{"compound": "CB₄Cl₆O", "space_group": "#160", "system": "pressurized to 4 GPa", "method": "TASK", "calculated lowest direct band-gap energy E_dir [eV]": 5.079}
{"compound": "C₆H₆N₂OS₂", "space_group": "#4", "method": "vdW-DF", "calculated lowest direct band-gap energy E_dir [eV]": 1.616}
{"compound": "C10H6B2F4N4", "space_group": "C2/m", "system": "at 4 GPa", "method": "rVV10", "calculated lowest direct band-gap energy E_dir [eV]": 3.479}
{"compound": "rhombohedral AgBiSe2", "space_group": "R-3m", "method": "M11", "calculated lowest direct band-gap energy E_dir [eV]": 5.494, "median ħω of optical transitions [eV]": 7.109}
{"compound": "BaSr₂MgSb₂O", "space_group": "#107", "method": "HSE06", "calculated lowest direct band-gap energy E_dir [eV]": 1.401}
{"compound": "C4F6", "space_group": "R-3m", "system": "+1% biaxial strain in the (0001) plane", "method": "r2SCAN+D3(BJ)", "calculated lowest direct band-gap energy E_dir [eV]": 6.560}
{"compound": "Ba₂AgCuTe₂F₂", "space_group": "#115", "method": "DD-RSH-CAM", "calculated lowest direct band-gap energy E_dir [eV]": 2.890}
{"compound": "Sc₂Si₄O₁₁", "space_group": "#2", "system": "+0.8% axial strain in the [100] direction", "method": "DSH", "calculated lowest direct band-gap energy E_dir [eV]": 8.438}